Calculated properties

Calculations on marcasite-type RuP2 with HSE06 yield a hole Fermi surface complexity factor (HSE06) of 4.3, a minimum effective mass of holes over all directions at the HSE06 level of 0.26 m0, a maximum effective mass of holes over all directions with the HSE06 hybrid functional of 0.37 m0, a smallest HSE06-calculated vertical energy distance from the hole band to the next band near the VB edge of 0.00 eV, an assured hole Fermi surface complexity factor (HSE06) of 1.5 and an assured DOS mass md* for holes from HSE06 of 0.41 m0.